DFT results

With DFT-r2SCAN, we obtain for the (100) surface plane of PtTa8 (space group I4/mmm) (4.8 Å thick) an average DOS within approximately ±0.2 eV of the Fermi level of 1.021 states/eV per atom.
With DFT-r2SCAN, we obtain for Al_Ge in Ba4GeZn3 (space group Pmm2) (substituted fraction x = 1/4) a substitution energy E_sub of 0.76 eV.